aminated m-HfO$_{2}$(001) with 3.8 bridging NH$_{2}$/nm² and 3.8 bridging OH/nm², F atom (in F2N; bonded to N; F-N 1.44 Å) of reacted NF3 (split into F2N (on N) and F (on Hf)), surface coverage 0.95 nm⁻²
functional: r²SCAN on r²SCAN+rVV10 geometries
remark: the surface is metastable, as it has a lower form; other products may be lower; less sure, as electrons probably drifted into a level that the hole pulls down
final-state Bader charge of F, including the core-hole charge: 0.16 e
adsorbate's uptake of Bader electrons in response to core ionisation (overstates the charge transfer): 0.41